First-principles data

formula; space group; case; functional; remark; E_f [eV]
HfZr; R-3m; neutral Hf vacancy, 32-atom cell, Zr-rich; PET-MAD-S 1.6 (machine-learned potential); -; 2.2
CoAuAl3; No. 156; point defect V_Al^{0} (11-fold site), 30-atom supercell, referenced to the pure elements; PET-MAD-S 1.6 (machine-learned potential); -; 2.2
perovskite KMgF3; No. 221; point defect V_F^{0}, 40-atom supercell, referenced to the pure elements; r2SCAN; -; 7.2
ordered Nb3Al0.5Ga0.5; No. 200; point defect V_Al^{0}, 32-atom supercell, referenced to the pure elements; PBEsol; -; 4.0
ordered Ge0.75Sn0.25; No. 156; point defect V_Sn^{0} (site 2 of 2), 32-atom host supercell, Ge-rich regime; AM05; doubtful: it includes the strain energy of another functional's geometry; 1.1
orthorhombic OsB2; Pmmn; neutral H interstitial, 24-atom cell, B-rich; PET-MAD-S 1.6 (machine-learned potential); -; 1.6
GeSb2S2Te2; No. 160; point defect V_S^{0} (6-fold site), 28-atom supercell, referenced to the pure elements; MACE-MPA-0 (machine-learned potential); doubtful: it includes the strain energy of another functional's geometry; 1.0
PbSi4C5; No. 160; point defect V_Si^{0} (site 2 of 4), 30-atom supercell, referenced to the pure elements; PBE+D3; doubtful: it includes the strain energy of another functional's geometry; 0.6
TaWS4; No. 187; point defect V_S^{0} (next to 3 W), 24-atom supercell, referenced to the pure elements; rVV10; doubtful: it includes the strain energy of another functional's geometry; 3.3
InGa2N3; No. 186; point defect V_N^{0} (next to 3 Ga and 1 In), 36-atom supercell, referenced to the pure elements; SevenNet-0 (machine-learned potential); -; 2.8
GeSnSSe; R3m; neutral Ge vacancy, 28-atom cell, from the pure elements; PBEsol; doubtful; 0.5
Ge2SiC; Pmn21; neutral H interstitial, 32-atom cell, from the pure elements; PBEsol; -; 0.3